DFT results

At the r²SCAN+rVV10//rev-vdW-DF2 level, the H-transfer step from adsorbed SiH2F2 to the Mo(321) surface, SiH2F2* → SiHF2* + H* (remark: not checked against measurements) shows a ΔE_rxn (species adsorbed separately) of -0.95 eV. At the r²SCAN+rVV10 level, the reaction Ru(EtCp)2 → C14H17Ru* + H* (by C-H scission; Ru(EtCp)2 = bis(ethylcyclopentadienyl)ruthenium) at a full inhibitor layer of chlorotrimethylsilane (bound by SiMe3Cl → SiC3H8Cl* + ½ H2; 1.9 per nm²), less one molecule per cell, on clean (0001) facet of Ru (slab cell with a surface area of 1.57 nm²) (remark: not checked against measurements; the inhibitors move aside, over an unknown barrier; the reference layer relaxed to a lower form) shows an energy change of reaction from isolated reactants to adsorbed products of -1.74 eV. According to r²SCAN+rVV10//rev-vdW-DF2, CCHCHCHC* + O* → CCHCHCC* + OH* on Rh(211) (remark: not checked against measurements; the slab's lower magnetic state isn't used) has a ΔE_rxn (species adsorbed separately) of 0.17 eV.